Calculated properties

formula & case & theory & remark & log10 of the Mo(110)/Si3N4 uptake rate ratio at 150 °C & log10 of the Mo(110)/Si3N4 uptake rate ratio at 250 °C & log10 of the Mo(110)/Si3N4 uptake rate ratio at 350 °C \\
\hline
bare Mo(110) against amorphous Si3N4 having 4.3 NH2 and 4.3 NH sites per nm² & initial uptake of bis(tert-butylimido)bis(dimethylamido)molybdenum after the inhibitor bis(dimethylamino)dimethylsilane (100 Pa; a full layer wherever it stays), precursor partial pressure 10 Pa & transition-state theory on r2SCAN+rVV10 (no better than guessing on published processes) & this method missed its lab check on sticking probabilities; first steps on ideal surfaces, not a film's selectivity; one patch of a glass that a learned potential made; the slab has a lower form; this approach missed its lab check on selectivity; uptake on Mo(110) is rough & -35.1 & -28.7 & -24.4 \\